First-principles data

Si(100)-(2×1), with one Cl on each dimer atom, etch step (*Si)SiCl3 → *SiCl + SiCl2(g) (SiCl2 leaving; once the site has reacted with 2 HCl), 1.18 nm² cell / r2SCAN+rVV10 (remark: not checked against measurements; includes the strain of a crowded layer) / reaction energy with the products still adsorbed 1.01 eV
zinc-blende SiGe (F-43m), interstitial Si, an ordered alloy, charge -1, spin 1/2, about C1 symmetry / HSE06 (remark: the state is in doubt; probably depends on the cell's size) / N↑ − N↓ summed over all Ge atoms 0.48 electrons / N↑ − N↓ summed over all Si atoms 0.52 electrons
beta-Si3N4 (P63/m), phosphorus-carbon pair (PSi–CN), most stable geometry for each charge state / DD-r2SCAN (remark: not checked against measurements) / P_min (q = 0), lowest principal value of the elastic dipole tensor P_ij (P > 0 for expansion) -3.6 eV / intermediate principal elastic dipole component, charge 0 (sign convention: positive = expansive) 1.0 eV / largest eigenvalue of the defect force-dipole tensor at charge 0 (positive when the defect expands the lattice) 3.0 eV
gas-phase dissociation IrCp(C2Me2)(CO)⁻ (rearranged) → IrCp(C2Me2)⁻ + CO, C2Me2: 2-butyne / ωB97M-V//ωB97X-D3(BJ) (remark: not checked against measurements; far from the other functionals) / ΔE_diss(0 K) 1.10 eV
p(2×1)-O/Mo(110) (0.5 ML, threefold hollow), surface Mo atom (bonded to 2 O and 10 Mo, and to C of the adsorbate; 0.9 Å below the adsorbate-free surface's top heavy atom) beside intact adsorbed hexafluoroacetylacetone (enol), surface coverage 0.89 nm⁻² / PBEsol ΔSCF on r2SCAN+rVV10 geometries (remark: its lab check passed, but had no case like this; at best metastable, as a reacted form is lower) / Mo 3d5/2 binding energy (referenced to the Fermi level, calibrated to one measured line) 228.25 eV / ΔBE(Mo 3d5/2) vs. the substrate peak 0.35 eV
1 ML H(fcc)/Ru(0001), O atom (in HO4Ru; bonded to Ru; one of 2 alike) of reacted RuO4 (turned into HO4Ru (with H from the slab, on Ru)), surface coverage 0.99 nm⁻² / PBEsol ΔSCF on r2SCAN+rVV10 geometries (remark: not checked against measurements; other products may be lower) / chemical shift of the oxygen 1s binding energy relative to oxygen bonded to ruthenium in RuO4 vapour, corrected by adding the work function of the adsorbate-free surface -4.85 eV
carbon-bridged OSG (SiCOH) with bridging CH2:O = 1:3 (model Si32C16O48H32), reaction Si-O + H2 → Si-H + H-O of one molecule with one Si-O bond, attack on Si bonded to 3 O and 1 C, cleaving one typical 1.62 Å bond to O that bridges 2 Si at 138° / PBE0-D3(BJ) on r2SCAN+rVV10 geometries (remark: the glass is a bond-switching model) / calculated E_g (Γ point, unreacted cell without the molecule) 7.01 eV / calculated reactant-state energy gap of the cell at the Gamma point (molecule alongside) 7.04 eV / calculated E_g (Γ point, TS) 6.62 eV / calculated E_g(Γ) of the product cell 7.01 eV
aqueous GaF2(H2O)-OGa(OH)2(H2O) + HF reaction (Ga–O cleavage, Ga2O3 cluster model), microsolvated by 3 extra waters, 1 mol/L etchant, metal binds the entering ligand first / LC-ωPBE-D3(BJ)/SMD//B3LYP-D4 (remark: this method missed its lab check; the change with temperature is unreliable; the metal has fewer neighbors than in many solids, so may react far more easily than its film; the metal may hold too few waters; ωB97M-V's barriers on metals are below measured ones; forms with a further bridge, which can be much lower, were left out) / log₁₀(k_TST/s⁻¹) per bond (80 °C, [etchant] = 1 M) 9.6
pair of neutral Li and O atoms in vacuum, lowest-lying state found, classical elastic scattering, repulsive part of the interaction, vs. relative kinetic energy / scalar-relativistic Hartree-Fock (remark: not checked against measurements) / momentum-transfer cross section at 100 eV 0.824 Å² / momentum-transfer cross section at 300 eV 0.354 Å² / momentum-transfer cross section at 1000 eV 0.123 Å² / momentum-transfer cross section at 3000 eV 0.0355 Å²
monoclinic ZrO2, interstitial fluorine (F(i)), μ_tot(q = +1) = 2 μB, μ_tot(q = 0) = 1 μB, q = 0 in a metastable atomic configuration / DD-r2SCAN (remark: the same atoms are lower as another defect; the host also self-traps holes; from an extrapolated curve; such barriers missed their lab check, and real ones can be far lower) / classical h⁺ capture barrier (CCD curve crossing, q_initial = 0) 0.02 eV / Marcus barrier for valence-band hole capture by the 0 charge state 0.03 eV
clean (110) surface of NiAl, As atom (bonded to 3 H, and to Ni of the surface) of intact adsorbed AsH3, surface coverage 1.08 nm⁻² / r2SCAN on r2SCAN+rVV10 geometries (remark: at best metastable, as a reacted form is lower) / initial-state Bader charge of As (no core hole) 0.75 e / q_Bader(As) with the core hole (hole charge included) 0.45 e / change in adsorbate Bader electron population from the ground state to the core-hole state (overestimates electron transfer) 0.74
an O vacancy near the interface of SiO2 on Si(001), 3.1 Å into the amorphous SiO2 from interface 2, at a site bonded to 2 Si / HSE06 (remark: one site in one model) / net magnetic moment (spin only) in charge state 0 0.00 μB / closest Si–Si distance across the vacancy at charge 0 2.42 Å